DFT results

compound & system & theory & remark & result \\
\hline
P on the Si site at the (114)[1$\bar{1}$0] symmetric tilt grain boundary in C11b MoSi$_{2}$ & segregation site: most compressed Si, boundary area per solute atom = 0.81 nm² & r2SCAN & not checked against measurements & segregation energy from a substitutional site in bulk MoSi2 (negative if bound) -0.06 eV \\
P-for-Mo substitution at the metastable coincidence interface of tetragonal MoSi$_{2}$(110) and O-terminated low quartz SiO$_{2}$(0001) & solute replacing Mo, d = 1.7 Å from the interface plane, solute density 1/1.59 nm⁻², coincidence cell 9:7, twist 19°, ε(SiO$_{2}$) = 4.4%, 4% & r2SCAN & not checked against measurements; an idealized interface, with no sites tried inside the SiO2; the partner has distorted; the clean interface may be only metastable; the host has moments that may be an artifact & segregation energy from a substitutional site in bulk MoSi2 (negative if bound) -7.07 eV \\
Sb_Si substitutional defect at the coincidence-site interface of tetragonal-phase MoSi$_{2}$(110) and N-terminated TiN(111) & 0.71 nm² of interface per solute atom, surface cell ratio 4:9, relative rotation 0.1°, residual TiN strain 0.9% / 0.6% & RPBE & not checked against measurements; an idealized interface, with no sites tried inside the TiN & segregation energy from a substitutional site in bulk MoSi2 (negative if bound) (most stable site) -1.69 eV \\